Simulation summary

## amorphous Si3N4 with 4.3 NH2 and 4.3 NH per nm², reaction N-H* + Ru(EtCp)(NC4H4) → N-Ru(EtCp)* + pyrrole (Ru(EtCp)(NC4H4) = (ethylcyclopentadienyl)(pyrrolyl)ruthenium) at a full inhibitor layer of acetylacetone (enol) (bound by Hacac + NH2* → C5H7O2* + NH3; 3.4 per nm²), 1.16 nm² cell
r2SCAN+rVV10 results
remark: not checked against measurements; from a constrained structure, not a true saddle; its edge-sharing tetrahedra may be unusually reactive; one patch of a glass that a learned potential made; the slab has a lower form
ΔE‡ relative to the separated reactants: 5.17 eV
barrier height measured from the adsorbed state: 5.90 eV
ETS(inhibited) − ETS(uninhibited), each at its best site: 4.89 eV

## gas-phase reaction WCp2H2 → WCp2H + H
a collision-limit estimate on ωB97M(2)//PBE0-D3(BJ) results
remark: not checked against measurements
upper-bound log10 k(p→∞) at 200 °C, with k in s⁻¹: -18.0
upper-bound log10 k(p→∞) at 300 °C, with k in s⁻¹: -11.9
upper-bound log10 k(p→∞) at 400 °C, with k in s⁻¹: -7.6

## LaF3(0001), reaction La* + F* + Ga(NMe2)3(g) → La(NMe2)* + GaF(NMe2)2(g) at a top La atom (originally bonded to 9 F), 1.33 nm² surface cell
ωB97M-V//r2SCAN+rVV10 results
remark: not checked against measurements
reaction energy of the ligand's uptake: 1.05 eV

## hcp Ru(10-10) with 7.6 C atoms per nm², deposited at random and annealed, mean of 2 samples, cut with its top layer 0.78 Å above the next, 92 Å² surface cell
r2SCAN + Boltzmann transport results
remark: this method missed its lab check
1 - p (0 for a specular surface): 0.776
resistivity increase due to surface scattering times film thickness, per surface, for thick films, averaged over the direction of current flow: 5.25 μΩ cm nm
(ρ_film − ρ0)·t/2 for a thick film with two identical surfaces, j ∥ [1-210]: 6.92 μΩ cm nm
(ρ_film − ρ0)·t/2 for a thick film with two identical surfaces, j ∥ [0001]: 3.58 μΩ cm nm

## (21-30) 180° domain wall in wurtzite ZnO, an IDB* broken by a kink at every 2.5 cells, which steps forward by shifting these kinks along, with both directions across the polar axis strained by -2%
LDA on r2SCAN+rVV10 geometries results
remark: not checked against measurements
EDW: 243.6 mJ/m²
domain-wall sideways-motion barrier per unit area (entire wall advancing one step): 127.2 mJ/m²

## amorphous Al2O3 with 7.2 OH per nm², F atom (bonded to Hf, and to Al of the surface) of intact adsorbed HfF4, coverage 0.90 per nm²
HSE06 ΔSCF on r2SCAN+rVV10 geometries results
remark: its lab check passed, but had no case like this; one small patch, and a learned potential made the glass; the surface is metastable, as it has a lower form; a bond of the surface opens
F 1s XPS binding energy referred to the vacuum level of the surface before adsorption and calibrated to a single measured peak: 690.19 eV

## monoclinic Al4 Mo1 in Cm
r2SCAN+rVV10//rev-vdW-DF2 results
remark: not checked against measurements
Gibbs energy of formation, harmonic approximation, 200 °C: -0.230 eV/atom
Gibbs energy of formation, harmonic approximation, 300 °C: -0.226 eV/atom
Gibbs energy of formation, harmonic approximation, 400 °C: -0.222 eV/atom

## short-circuited Mo(110)/HfO2(001)/Mo(110) capacitor with a polar Pca2_1 film, ferroelectric thickness 6 cation layers, mismatch strain applied to the bcc Mo metal, abrupt junctions, one domain, P referred to centrosymmetric cubic fluorite
r2SCAN+rVV10 results
remark: the same calculation in HSE06 missed its lab check; the film is so thin that its interfaces distort its middle
EC − EF at the interface that the polarisation points away from: 1.99 eV
φBn at the interface where P points from the film into the electrode: 2.18 eV
hole barrier height for polarization directed away from the interface: 3.03 eV
depth of the valence-band maximum below the electrode Fermi level (P toward the interface): 2.84 eV

## reaction 5/2 AlH3(N(CH3)3)(g) + 1/3 [MoF5]3(g) → Mo(s) + 5/2 AlHF2(g) + 5/2 N(CH3)3(g) + 5/2 H2(g)
r2SCAN+rVV10//rev-vdW-DF2 results
remark: this method missed its lab check, putting depositions too far uphill
reaction energy (electronic): -3.59 eV
ΔG_rxn (200 °C, each gas at 1 bar): -6.95 eV
ΔG_rxn (300 °C, each gas at 1 bar): -7.60 eV
ΔG_rxn (400 °C, each gas at 1 bar): -8.24 eV

## TiN in Fm-3m, in uniaxial strain normal to (110), lateral lattice held
r2SCAN results
remark: run without spin, though a magnetic state lies lower at the highest stress
volumetric strain at a tensile strain of 1.2%: 1.2 %
volumetric strain at a tensile strain of 3%: 3.0 %
volumetric strain at a tensile strain of 6%: 6.0 %

## polar o-phase of ZrO2 (space group Pca2_1) doped with Mo at 12.5% of cation sites and charge-balanced by vacancies on 6.25% of cation sites, fully relaxed, one Zr26Mo4O64 special quasirandom structure (SQS), single-domain, x_1 along the long axis and x_3 along P, with P referenced to fluorite
PBEsol results
remark: not checked against measurements; uncertain, as one strain is very soft; functionals disagree widely
piezoelectric charge constant d33: -2.4 pm/V

## bare Co(0001), reaction [C5H14NSi]* + HfCl4 → Cl* + [C5H14NSi]HfCl3* at a full inhibitor layer of (dimethylamino)trimethylsilane (bound by SiMe3(NMe2) → SiC5H14N* + ½ H2; 2.0 per nm²), 1.47 nm² cell, gas at 10 Pa
transition-state theory on optB88-vdW//r2SCAN+rVV10 results
remark: not checked against measurements; from a constrained structure, not a true saddle; the rate leaves out the wait in a deeper state, so may be far too fast; the top may be a constrained point on the way into the layer; with estimated vibrations
Arrhenius activation energy for reaction from the adsorbed state (250 °C): 0.06 eV
log10 of the rate constant from the adsorbed state in s⁻¹ at 250 °C: 11.8
log10 of the reverse rate constant in s⁻¹ at 250 °C: 0.9
log10 of the fraction of impinging molecules that react at 250 °C: -0.1

## Al substituting for Hf at the 180° domain wall on (010) in ferroelectric orthorhombic (Pca2_1) Hf0.5Zr0.5O2, with the tetragonal pattern kept and the polar layers in register, cations ordered in planes that alternate along c, at +1% biaxial strain across the polar axis, charge -1, defect at (0, 0, 0) of the non-polar parent's cell, one defect per 53 Å² of wall, wall moving with oxygen staying in its cation tetrahedron
r2SCAN+rVV10 results
remark: not checked against measurements; the wall slides freely from some places; uncorrected for its images' field, which can attract the wall
overall barrier to wall passage through the defect, lower-barrier direction: 0.543 eV
overall DW propagation barrier across the defect site (harder direction): 0.543 eV

## clean HfN(100) surface, recoil ejection of N from the surface, 9.171 eV N recoil perpendicular to and away from the surface, outermost site, 5 N–Hf surface bonds, cell area 0.82 nm², 0 K, one run
r2SCAN molecular dynamics results
mag. moment on the N (atomic spheres, 4.86 fs): 0.00 μ_B
mag. moment on the N (atomic spheres, 10.07 fs): 0.00 μ_B
mag. moment on the N (atomic spheres, 14.99 fs): 0.00 μ_B
mag. moment on the N (atomic spheres, 22.26 fs): 0.36 μ_B
mag. moment on the N (atomic spheres, 32.68 fs): 1.36 μ_B
mag. moment on the N (atomic spheres, 45.15 fs): 1.61 μ_B

## aqueous-phase Si–C scission by OH⁻ in the Si(OH)3-CH2SiH3 cluster model of SiC or SiCO, 3 additional explicit H₂O, etchant at 1 mol L⁻¹, associative reaction path
ωB97M-V/SMD//B3LYP-D4 results
remark: this method missed its lab check
electronic part (gas phase) of the Gibbs activation barrier at 25 °C: 57.0 kJ/mol
continuum solvation component of the Gibbs free energy barrier at 25 °C: 43.8 kJ/mol
ΔZPE term of the free-energy barrier ΔG‡ at 25 °C: -4.8 kJ/mol
thermal correction to ΔH‡ at 25 °C (ZPE not included): -0.3 kJ/mol
-TΔS term in the Gibbs free energy barrier at 25 °C: 0.8 kJ/mol

## hexagonal Rh3 Si2 Y1 in P6/mmm, r2SCAN-relaxed structure
r2SCAN + SOC + Boltzmann transport with a constant mean free path results
remark: not checked against measurements
three-axis average of the transverse orbital MR at a field-mean free path product of 100 T nm: 1.7 %
three-axis average of the transverse orbital MR at a field-mean free path product of 1000 T nm: 31 %
orbital Δρ/ρ (B ∥ I, three-axis average, Bℓ = 100 T nm): 0.61 %
orbital Δρ/ρ (B ∥ I, three-axis average, Bℓ = 1000 T nm): 12 %

## gas-phase dissociative electron attachment e⁻ + InMe2(CH2SiMe3) → InMe2⁻ + CH2SiMe3
B2GP-PLYP-D3(BJ)//ωB97X-D3(BJ) results
remark: not checked against measurements
thermochemical threshold at 0 K: 1.55 eV

## interstitial H near the interface of amorphous SiO2 on amorphous InGaZnO4 (model 2), 5.0 Å into the amorphous InGaZnO4 from interface 1, bonded to 1 O at charge +1, bonded to 2 In at charge -1
r2SCAN results
remark: one site in one model; one charge is only metastable; the glass itself may hold the carrier; the same calculation in HSE06 missed its lab check
thermodynamic transition level ε(+1/-1) relative to the valence band maximum of amorphous InGaZnO4: 2.49 eV

## clean (-111)-oriented monoclinic HfO2 surface, surface Hf atom (bonded to 5 O, and to 2 F of the adsorbate; 0.8 Å below the adsorbate-free surface's top heavy atom) beside reacted WF6 (split into F5W (on Hf and O) and F (on Hf)), at a coverage of 0.76/nm²
r2SCAN+rVV10 results
remark: other products may be lower
shortest Hf–O bond length: 2.05 Å
distance from Hf to its farthest bonded O neighbor: 2.25 Å
shortest Hf(surface)–F(adsorbate) bond length: 2.05 Å
largest Hf(surface)–F(adsorbate) bond distance: 2.18 Å

## surface reaction NbF5* + SiI3* ⟶ NbF4* + SiFI3* on the Si-terminated NbSi2(10-12) slab
optB88-vdW//rev-vdW-DF2 results
remark: the same calculation in rev-vdW-DF2 missed its lab check; further bonds break past the saddle
transition-state energy relative to the separately adsorbed reactants: 0.46 eV

## AlCl3 on the Si(100)-(2×1):Br surface, one Br on every dimer atom, intact molecule, surface coverage 0.85 nm^-2
rev-vdW-DF2//r2SCAN+rVV10 results
remark: not checked against measurements; counts from the monomer, though the vapour can be largely dimers
adsorbate binding energy Eb (more negative = stronger binding): -0.46 eV

## gaseous C2F5I, name: pentafluoroiodoethane
r2SCAN-D4//ωB97X-D3(BJ) results
remark: not checked against measurements
adiabatic electron affinity: 1.58 eV
negative-ion vertical detachment energy: 2.79 eV

## W(110), with half a layer of O in threefold hollows (2×1), etch step HF(g) → F (on 1 W) + H (on 1 O) (HF splitting its H-F bond, starting over W and O), 1.13 nm² cell
RPBE//r2SCAN+rVV10 results
remark: not checked against measurements
adsorption energy before reaction (negative if bound): 0.06 eV
ΔE_rxn (separated reactants → product): -0.28 eV

## tetragonal molybdenum disilicide in I4/mmm, vanadium incorporated on the Mo sublattice
r2SCAN results
remark: not checked against measurements
ΔEf relative to the most stable V site (Mo-rich limit set by E_f = 0 for a native defect): 1.86 eV
ΔEf relative to the most stable V site (Si-rich limit set by E_f = 0 for a native defect): 0.00 eV
defect formation energy relative to the lowest-energy V site, with chemical potentials halfway between their extremes: 0.00 eV

## BN in P63mc, I1 stacking fault on (0001)
LDA on r2SCAN geometries results
−eΔφ across the fault, going toward the cation face (φ = electrostatic potential): -0.042 eV

## tetragonal iron disilicide in P4/mmm, Fe lattice sites left vacant at random, 19% of Fe sites, equivalent to 6.2 per 100 total lattice sites
PBEsol results
typical nearest-neighbour Fe–Fe separation: 2.64 Å
typical shortest Fe–Si distance for each Fe atom: 2.32 Å
typical nearest-neighbour Si–Si separation: 2.35 Å

## O2 on Se's site in free-standing monolayer 1T-HfSe2
HSE06 results
equilibrium charge state at midgap: 0.00 e
most positive stable charge state: 0.00 e
most negative stable charge state: -2 e

## surface reaction Al(CH3)2Cl(a) → Al(CH3)Cl(a) + CH3(a) on Al-terminated θ-CuAl2(001) prefunctionalized with 2.2 acac groups/nm², 1.83 nm² cell, acac: acetylacetonate
harmonic transition-state theory on r2SCAN+rVV10//rev-vdW-DF2 results
remark: the same calculation in rev-vdW-DF2 missed its lab check on clean surfaces' barriers; the layer has a lower arrangement that the search missed; the surface itself rearranges; any barrier to entering the layer is left out; may be too fast, as any rise to the separated fragments isn't counted
log10(sr) at 300 °C, with sr the reactive sticking coefficient without blocking by the layer: -0.4

## In-substituted ZnO (P63mc, Zn-site dopant fraction 2.08%, dopant density 8.8×10²⁰ cm⁻³), neutral dopants in a periodic supercell, undoped r2SCAN lattice parameters, without SOC
r2SCAN results
remark: not checked against measurements
change in VBM energy due to doping, with the host atom cores as reference: -0.015 eV
fraction of spectral weight preserved at the valence band edge: 96 %
In character of the VBM: 0.1 %
ΔE_CBM (doped minus undoped, host cores aligned): -0.114 eV
unfolded spectral weight of the conduction band minimum: 98 %
In character of the CBM: 5.0 %

## gas-phase dissociation Zn(OSiMe3)2 → Zn(OSiMe3) + OSiMe3
PBE0-D3(BJ)//ωB97X-D3(BJ) results
remark: not checked against measurements
D_0: 4.26 eV

## isolated neutral B–Sc diatomic system, unrestricted formalism, lowest electronic state obtained
scalar-relativistic r2SCAN results
net unpaired electron count at an internuclear distance of 0.8 Å: 0.00
net unpaired electron count at an internuclear distance of 0.9 Å: 0.00
net unpaired electron count at an internuclear distance of 1 Å: 0.00
net unpaired electron count at an internuclear distance of 1.1 Å: 0.00
net unpaired electron count at an internuclear distance of 1.2 Å: 0.00
net unpaired electron count at an internuclear distance of 1.3 Å: 0.00

## the aqueous equilibrium [Zn(H3SiO4)(H2O)5]⁺ + H3SiO4⁻ ⇌ [Zn(H3SiO4)2(H2O)3] + 2 H2O, ligand, in any protonation state: silicate
ωB97M-V/C-PCM//B3LYP-D4 with no outer waters results
remark: the same calculation in ωB97M-V/SMD missed its lab check
log₁₀ K_bind (25 °C): 11.9